crystal  symmetry  case  method  electron effective mass [mₑ]
Cd₉O₂S₇  P4̄m2  carriers: electrons  HSE06 with spin-orbit coupling where it matters, over all directions  0.39